[r2SCAN meta-GGA] intermetallic Mg2Co3Ga (P63/mmc): density of states within about 0.4 eV of the Fermi level = 0.468 states/eV per atom, spin polarisation near the Fermi level = -27.28 %, largest spin moment on one atom = 1.538 μB